Computed values

transition-state theory on optB88-vdW//r2SCAN+rVV10 predicts that Mo(CO)6 adsorbed on a full inhibitor layer of butanethiol (bound by BuSH → C4H9S* + ½ H2; 5.6 per nm²), less one molecule per cell, on bare TiN(100) slab (surface cell area 1.78 nm², p = 10 Pa) (remark: not checked against measurements; the reference layer relaxed to a lower form; with estimated vibrations) has a log10 of the equilibrium fractional coverage by the intact molecule, ignoring reactions (250 °C) of -8.0.
transition-state theory on optB88-vdW//r2SCAN+rVV10 predicts that trichloro(propyl)silane adsorbed on amorphous HfO2 with 6.7 OH per nm² (1.19 nm² cell, gas at 10 Pa) (remark: not checked against measurements; includes a rearrangement of the surface; one patch of a glass that a learned potential made) has a log10 of the equilibrium fractional coverage by the intact molecule, ignoring reactions (250 °C) of -6.8.
transition-state theory on optB88-vdW//r2SCAN+rVV10 predicts that TiBr4 adsorbed on a full inhibitor layer of (dimethylamino)trimethylsilane (bound by SiMe3(NMe2) + H* → SiC3H9* + C2H7N; 2.8 per nm²) on a-SiO2 with an OH site density of 4.1 sites/nm² (surface cell area 1.45 nm², p = 10 Pa) (remark: not checked against measurements; one patch of a glass that a learned potential made; the slab has a lower form; with estimated vibrations) has a log10 of the equilibrium fractional coverage by the intact molecule, ignoring reactions (400 °C) of -8.9.
transition-state theory on r2SCAN+rVV10 predicts that bis(cyclopentadienyl)cobalt adsorbed on a full inhibitor layer of bis(dimethylamino)dimethylsilane (bound by SiMe2(NMe2)2 → SiC6H17N2* + ½ H2; 1.9 per nm²), less one molecule per cell, on bare Ru(0001) (1.57 nm² cell, gas at 10 Pa) (remark: not checked against measurements; with estimated vibrations) has a log10 of the equilibrium fractional coverage by the intact molecule, ignoring reactions (250 °C) of -0.1.
transition-state theory on r2SCAN+rVV10 gives pentakis(dimethylamido)tantalum adsorbed on a full inhibitor layer of aniline (bound by aniline → C6H6N* + ½ H2; 5.4 per nm²), less one molecule per cell, on clean (111) facet of Cu (surface cell area 1.48 nm², p = 10 Pa) (remark: not checked against measurements; with estimated vibrations) a log10 of the equilibrium fractional coverage by the intact molecule, ignoring reactions (250 °C) of -10.2.
transition-state theory on rev-vdW-DF2//r2SCAN+rVV10 predicts that (cyclopentadienyl)trimethoxohafnium adsorbed on a full inhibitor layer of aniline (bound by aniline → C6H6N* + ½ H2; 2.7 per nm²), less one molecule per cell, on clean (110) facet of W (surface cell area 1.48 nm², p = 10 Pa) (remark: not checked against measurements; with estimated vibrations) has a log10 of the equilibrium fractional coverage by the intact molecule, ignoring reactions (250 °C) of -10.7.